Calculated properties

According to r2SCAN meta-GGA, VAs (Cmcm) has a distance between the nearest vanadium and arsenic atoms of 2.44 Å. According to r2SCAN+rVV10, TlAuUSe3 (Cmcm) has a distance between the nearest gold and selenium atoms of 2.55 Å, a distance between the nearest uranium and selenium atoms of 2.86 Å and a distance between the nearest thallium and selenium atoms of 3.35 Å. At the r2SCAN meta-GGA level, CuMnPtS4 (Imma) shows a distance between the nearest copper and sulfur atoms of 2.27 Å, a distance between the nearest manganese and sulfur atoms of 2.38 Å and a distance between the nearest platinum and sulfur atoms of 2.39 Å. According to r2SCAN+rVV10, C15H13Cl4N3Zn (Imm2) has a distance between the nearest nitrogen and hydrogen atoms of 1.03 Å, a distance between the nearest hydrogen and carbon atoms of 1.08 Å, a distance between the nearest nitrogen and carbon atoms of 1.33 Å and a distance between the nearest zinc and chlorine atoms of 2.26 Å. According to r2SCAN meta-GGA, La2Cu4AlSn3 (P-4m2) has a distance between the nearest copper and tin atoms of 2.58 Å, a distance between the nearest copper and aluminum atoms of 2.59 Å and a distance between the nearest lanthanum and tin atoms of 3.35 Å. According to r2SCAN meta-GGA, Pt2AuZn2 (P4/mbm) has a distance between the nearest platinum and zinc atoms of 2.54 Å and a NN Au–Au separation of 2.84 Å. According to r2SCAN+U, YMnAlO5 (Pbam) has a distance between the nearest aluminum and oxygen atoms of 1.79 Å, a distance between the nearest manganese and oxygen atoms of 1.88 Å and a distance between the nearest yttrium and oxygen atoms of 2.31 Å. According to r2SCAN+rVV10, B1 BaSe has a distance between the nearest barium and selenium atoms of 3.30 Å. According to r2SCAN+U, Fe3O2(BO3) ludwigite (Pnma) has a distance between the nearest boron and oxygen atoms of 1.37 Å and a distance between the nearest iron and oxygen atoms of 1.95 Å. According to r2SCAN+rVV10, (NO)(BrOF4) (Pnma) has a distance between the nearest nitrogen and oxygen atoms of 1.08 Å, a distance between the nearest bromine and oxygen atoms of 1.58 Å and a distance between the nearest bromine and fluorine atoms of 1.88 Å. According to r2SCAN meta-GGA, Ce2PmSm3N6 (C2/m) has a distance between the nearest cerium and nitrogen atoms of 2.50 Å, a distance between the nearest samarium and nitrogen atoms of 2.51 Å and a distance between the nearest promethium and nitrogen atoms of 2.55 Å. At the r2SCAN meta-GGA level, Zr4ZnSnC2 (P-6m2) shows a distance between the nearest zirconium and carbon atoms of 2.31 Å, a distance between the nearest zirconium and zinc atoms of 2.99 Å and a distance between the nearest zirconium and tin atoms of 3.11 Å. According to r2SCAN+rVV10, MgIn2S4 (R-3m) has a distance between the nearest indium and sulfur atoms of 2.38 Å and a distance between the nearest magnesium and sulfur atoms of 2.59 Å. At the r2SCAN+rVV10 level, LiTl2GaI4 (P2/m) shows a distance between the nearest lithium and iodine atoms of 3.09 Å, a distance between the nearest gallium and iodine atoms of 3.22 Å and a distance between the nearest thallium and iodine atoms of 3.41 Å. According to r2SCAN meta-GGA, Ti4CON2 (P2/m) has a distance between the nearest titanium and nitrogen atoms of 2.06 Å, a distance between the nearest titanium and carbon atoms of 2.12 Å and a distance between the nearest titanium and oxygen atoms of 2.20 Å. At the r2SCAN meta-GGA level, YAl2Ge2 (P-3m1) shows a distance between the nearest aluminum and germanium atoms of 2.52 Å and a distance between the nearest yttrium and germanium atoms of 3.00 Å. According to r2SCAN+rVV10, N4I (Pna2_1) has a NN N–N separation of 1.09 Å and a NN I–I separation of 2.92 Å. According to r2SCAN meta-GGA, Li2MgRh2O6 (C2/m) has a distance between the nearest rhodium and oxygen atoms of 1.99 Å, a distance between the nearest magnesium and oxygen atoms of 2.04 Å and a distance between the nearest lithium and oxygen atoms of 2.09 Å. At the r2SCAN meta-GGA level, MnFeB2 (Pmc2_1) shows a NN B–B separation of 1.78 Å, a distance between the nearest iron and boron atoms of 2.16 Å and a distance between the nearest manganese and boron atoms of 2.17 Å. At the r2SCAN+rVV10 level, C10H12CoNO7P (P-1) shows a distance between the nearest hydrogen and oxygen atoms of 0.98 Å, a distance between the nearest hydrogen and carbon atoms of 1.08 Å, a distance between the nearest carbon and oxygen atoms of 1.23 Å, a distance between the nearest nitrogen and carbon atoms of 1.32 Å, a NN C–C separation of 1.38 Å and a distance between the nearest phosphorus and oxygen atoms of 1.52 Å. According to r2SCAN+U, Ag2Ni2RhO6 (C2/m) has a distance between the nearest nickel and oxygen atoms of 1.92 Å, a distance between the nearest rhodium and oxygen atoms of 1.97 Å and a distance between the nearest silver and oxygen atoms of 2.06 Å. At the r2SCAN meta-GGA level, CsPdF3 (Pm-3m) shows a distance between the nearest palladium and fluorine atoms of 2.18 Å and a distance between the nearest cesium and fluorine atoms of 3.09 Å. According to r2SCAN meta-GGA, Hf2Ru5ZnB2 (P4/mbm) has a distance between the nearest ruthenium and boron atoms of 2.19 Å, a distance between the nearest ruthenium and zinc atoms of 2.60 Å and a distance between the nearest hafnium and boron atoms of 2.61 Å. According to r2SCAN meta-GGA, CaMg2Ag2Sn2 (R-3m) has a distance between the nearest silver and tin atoms of 2.81 Å, a distance between the nearest magnesium and silver atoms of 2.84 Å and a distance between the nearest calcium and tin atoms of 3.33 Å.